{"compound": "amorphous Al2O3 between W(110) electrodes with 6.2 more O per nm²", "system": "Al atom (bonded to 3 O at 1.73 to 1.78 Å and 1 N at 1.84 Å; bonded to the added N; 3.0 Å into the amorphous Al2O3 from the electrode's outer plane) at N on O's site (1.2 Å outside the electrode's outer plane) in a stack", "method": "r2SCAN ΔSCF", "remark": "atoms' shifts narrowly missed their lab check; one small model of the interface; the stack has a lower, rebuilt form; the frozen core made Al's shifts 12% off in test molecules", "ΔEB(Al 2p) relative to the same atom in the defect-free system [eV]": -0.67}
{"compound": "HfZrO4", "space_group": "Pc", "system": "N on O's site next to W on Hf's site, polar orthorhombic phase, Hf and Zr in alternate (001) planes, charge 0, spin 1/2, on the O site with 2 Hf and 1 Zr at a mean 2.11 Å, about C1 symmetry, nucleus: Zr with 7 O at 2.04 to 2.28 Å, 3.4 Å from the atom with the most spin", "method": "HSE06 hybrid DFT", "remark": "hardly checked against measurements for such a metal; the isotropic part is numerically unsure by about 3 MHz; the isotropic part lacks core polarization", "⁹¹Zr isotropic hyperfine coupling constant [MHz]": -16.8}
{"compound": "an N dangling bond (backed by three Ga) near the interface of SiO2 on the polar faces of GaN", "system": "0.8 Å into the GaN from interface 2, the N face, (000-1), of GaN against SiO2, total charge 0, reaction: N-H + H′2 → N-H′ + HH′", "method": "HSE06 hybrid DFT", "remark": "one path at one site in one model; not checked against measurements", "ETS − EIS [eV]": 2.26, "activation energy for the reverse reaction, Ea,r [eV]": 2.26, "EFS − EIS [eV]": 0.00}
{"compound": "argutite (GeO2)", "system": "complex formed by a S dopant on an O site and an O vacancy (SO–VO), in the lowest-lying minimum on its diffusion path", "method": "r2SCAN meta-GGA", "remark": "a rival form or path lies close; not checked against measurements", "P_min (q = 0), lowest principal value of the elastic dipole tensor Pij (P > 0 for expansion) [eV]": 7.2, "median of the three elastic dipole tensor eigenvalues for the defect with charge 0 (positive when the crystal tends to expand) [eV]": 17.6, "maximum eigenvalue of the elastic dipole tensor Pij for q = 0 (positive = expansive) [eV]": 20.0}
{"compound": "amorphous HfO2 with a surface OH density of 6.7 nm⁻²", "system": "surface O atom (bonded to H and Hf, and to B of the adsorbate; donating an H bond to O; 1.2 Å below the adsorbate-free surface's top heavy atom) beside intact adsorbed BMe3, coverage = 0.84/nm2", "method": "HSE06 ΔSCF on r2SCAN+rVV10 geometries", "remark": "its lab check passed, but had no case like this; one small patch, and a learned potential made the glass", "EB(O 1s) (adsorbate-free surface E_vac = 0, calibrated to one experimental line) [eV]": 535.97, "O 1s CLS relative to the substrate component [eV]": 1.62}
{"compound": "α-cristobalite SiO2(101) with 4.9 single silanols per nm²", "system": "N atom (in H5N2Si; bonded to 2 H and N; accepting an H bond from O, donating an H bond to O) of the adsorbed product of the step O-SiH3* + N2H4 → O-SiH2(NHNH2)* + H2 (earlier: SiH3(NiPr2) binds at O-H and loses NiPr2 as HNiPr2), coverage 0.61 per nm²", "method": "r2SCAN ΔSCF on r2SCAN+rVV10 geometries", "remark": "not checked against measurements; the product may have lower forms", "N 1s CLS vs. the N site with 2 H and one N as bonded neighbors in gas-phase N2H4 [eV]": 0.32, "initial-state N 1s binding energy shift with respect to N bound to 2 H and another N in gaseous N2H4 [eV]": 1.55, "ΔBE_final-state(N 1s) vs. N bonded to 2 H and N in N2H4(g) [eV]": -1.23}
{"compound": "wurtzite AlN", "system": "complex formed by a Li dopant on an Al site and a Ti dopant on an Al site (LiAl–TiAl), charge 0, spin 1/2, about Cs symmetry, nucleus: Ti with 4 N at 1.84 to 1.93 Å, part of the defect, 4.97 Å from the atom with the most spin", "method": "PBEsol on HSE06 geometries", "remark": "transition-metal guests' couplings missed their lab check", "⁴⁷Ti Fermi contact term a_iso [MHz]": -0.79, "dipolar hyperfine constant T for ⁴⁷Ti (A∥ = a_iso + 2T) [MHz]": -0.14}
{"compound": "single Cr adatom at a close-packed step of Cu(100)", "method": "r2SCAN+rVV10", "remark": "this method missed its lab check on metal adatoms", "adatom adsorption energy at the lower step edge, referenced to the isolated atom (negative if bound) [eV]": -2.983}
{"compound": "gas-phase reaction Pt(CH3O)Cl(CO)2 + CH3OH → Pt(CH3O)2(CO)2 + HCl", "method": "PBE0-D3(BJ)//ωB97X-D3(BJ)", "remark": "the same calculation in ωB97M-V missed its lab check on transition metals' reaction enthalpies", "H(products) − H(reactants) at 298 K [kJ mol⁻¹]": 81.6}
{"compound": "pristine (10-10) face of GaN", "system": "ordered monolayer of the carboxylic acid C8H8O2 (R-COOH → RCOO* + H*, R = benzyl, H* on a surface anion), grafting density 3.04 molecules/nm², 1 per simulation cell", "method": "BEEF-vdW on rev-vdW-DF2 geometries", "remark": "not checked against measurements", "monolayer formation energy per molecule from the uncoated substrate and the vapor (negative values favorable) [eV]": -3.55}
{"compound": "RhSi", "space_group": "#62", "system": "Os diffusion by exchange with a vacancy, substitutional on the Rh site, paired with a Rh vacancy, b < a < c setting", "method": "r2SCAN meta-GGA", "remark": "not checked against measurements", "solute–vacancy binding enthalpy at 0 K (positive when the pair is bound) [eV]": 0.23}
{"compound": "diffusion of the pair of substitutional O and a vacancy on N sites along the (0001) twin boundary in WC-type TaN", "method": "DFT (PBEsol)", "remark": "not checked against measurements", "defect segregation energy with respect to bulk TaN (negative = bound) [eV]": -1.88}